DFT results

## LuAgTe2(100) surface (space group No. 113), slab thickness = 6.9 Å
HISS results
computed E_gap: 2.45 eV

## Ca2CrTaO6 (space group No. 12), Ni on the Cr site, 1/4 substitution
r2SCAN results
remark: not the ground state
substitution energy E_sub: 3.86 eV

## CsRbTl2I4 (space group No. 10), Sr on the Cs site, 1/4 substitution
r2SCAN results
remark: doubtful: the moment doesn't fit the electron count, so bands are partly filled on this k-mesh
total spin magnetic moment of the cell: 0.834 μB
largest atomic spin magnetic moment: 0.265 μB

## Fe2PtPdNi2(110) surface (space group No. 123), slab thickness = 5.6 Å
r2SCAN results
magnetic moment: 1.48 μB per atom